Simulation summary

At the HSE06 level, orthorhombic Ba3Zn4Si4 in Immm shows a D(E) averaged from about 0.4 eV below to about 0.4 eV above E_F of 0.224 states/eV per atom.
According to PBEsol, the neutral Ti vacancy (site 4 of 5) in monoclinic Zr2Ti6Si7Ge in Cm (32-atom simulation cell) has a D(E) averaged from about 0.4 eV below to about 0.4 eV above E_F of 0.457 states/eV per atom.
At the r2SCAN+rVV10 level, neutral Sc on the In site (site 2 of 2) in tetragonal Sc12TiIn3 in P4/mmm (32-atom simulation cell) shows a D(E) averaged from about 0.4 eV below to about 0.4 eV above E_F of 1.360 states/eV per atom.
According to HSE06, AlB2-type ScB2 in P6/mmm has a D(E) averaged from about 0.4 eV below to about 0.4 eV above E_F of 0.225 states/eV per atom.
According to r²SCAN, neutral Mn on the Ga site in hexagonal Mn4ZnGaC2 in P-6m2 (32-atom simulation cell) has a D(E) averaged from about 0.4 eV below to about 0.4 eV above E_F of 0.402 states/eV per atom, a spin polarization near the Fermi level of -28.83 % and a net spin magnetic moment per cell of 43.55 μ_B.
At the PBEsol level, Ag on the Mo site in orthorhombic MoP2 in Cmc21 (1/12 substitution) shows a D(E) averaged from about 0.4 eV below to about 0.4 eV above E_F of 0.228 states/eV per atom.
According to r²SCAN, Sn substituting for Ga in LaY2Ga6 in P-31m (1 in 18) has a D(E) averaged from about 0.4 eV below to about 0.4 eV above E_F of 0.377 states/eV per atom.
At the HISS level, Pt on the Ni site in orthorhombic CaNi2O5 in Pmmn (1/8 substitution) (remark: doubtful: the cell isn't fully relaxed) shows a D(E) averaged from about 0.4 eV below to about 0.4 eV above E_F of 0.000 states/eV per atom, a net spin magnetic moment per cell of 6 μ_B and a maximum local spin moment of 0.887 μ_B.